Computed values

formula	system	functional	remark	result
(2×1)-reconstructed Si(100) surface with one H per dimer atom, of which 6.8 per nm² are then replaced with Cl	recoil ejection of SiCl from the surface, 1.18 nm² cell, 0 K, initial velocity along the outward normal given to the whole SiCl unit, which is anchored by 3 Si-Si bonds and whose Si sits 1.94 Å below the top atom	RPBE on r2SCAN geometries	the same calculation in r2SCAN missed its lab check on differences between elements' cohesive energies	energy required to fully detach neutral SiCl without re-optimisation of either fragment 5.38 eV
Cl-covered α-cristobalite SiO2(101) (4.9 Cl atoms/nm²)	recoil ejection of Cl from the surface, T = 0 K, cell area A = 1.63 nm², outward recoil ⊥ surface, outermost Cl bound to 1 surface Si	r2SCAN+rVV10 on r2SCAN geometries	not checked against measurements	single-point removal energy of neutral Cl with no geometry optimization 5.12 eV